| Formula | Case | Theory | Remark | Result |
|---|---|---|---|---|
| SiH* → H* + Si* on Ru(0001) | - | RPBE//rev-vdW-DF2 | - | forward barrier E$_{a}$,fwd, referenced to the adsorbed reactant 0.19 eV |
| MoO$_{2}$Br$_{2}$* → MoOBr$_{2}$* + O* on Mo(110) precovered with 14.3 Zn/nm² | A = 1.12 nm² | RPBE//rev-vdW-DF2 | DFT didn't follow the whole path | forward barrier E$_{a}$,fwd, referenced to the adsorbed reactant 1.25 eV; transition-state energy relative to the gas-phase reactant 1.33 eV; transition-state destabilisation relative to the clean surface, both energies referenced to the gas (positive = less stable) 4.30 eV |